Calculated properties

r2SCAN+rVV10 gives an inhibitor layer of phenol (bound by phenol + OH* → C6H5O* + H2O) on amorphous SiO₂ film surface with an areal OH density of 4.1/nm² (1.45 nm² cell, 0.7 molecules per nm²) (remark: one patch of a glass that a learned potential made; the slab has a lower form; this layer may not form) a fraction of the surface covered by the molecules' van der Waals spheres of 0.19, a diameter of the widest opening of 9.8 Å and a mean height of the molecules' top atoms above the surface of 3.2 Å.

RPBE//r2SCAN+rVV10 predicts that the reaction O(g) → O(surface) on 4H-SiC(0001), with one H on each top Si atom, after adsorbing 6.1 O per nm² (0.98 nm² cell) (remark: r2SCAN+rVV10 missed its lab check on metals; a rebuilt layer, which a real surface needn't reach; on the hexagonally stacked one of this polytype's two terraces; this coverage is unstable against its neighbours, or a lower structure was missed) has a mean reaction energy (from zero up to this coverage) of -6.19 eV.